Calculated properties

crystal	space group	system	theory	remark	result	experimental value
TiCu4(001) slab	Pnma	6.4 Å thin film	PBEsol	-	vacuum work function 4.87 eV	-
CuGaTe2	Fdd2	-	HSE06	-	calculated VBM–CBM gap 1.33 eV	CuGaTe2 (chalcopyrite, I-42d): band gap 1.2 eV (300 K)
silicon(IV) selenide	P2_1/c	Ir_Si center (site 2 of 2), 1/8 substitution	PBEsol	doubtful: it includes the strain energy of another functional's geometry	energy of substitution 2.68 eV	-
Y8Ge5Te	I-4	Si_Ge center (site 1 of 2), 1/10 substitution	HSE06	-	energy of substitution 0.35 eV	-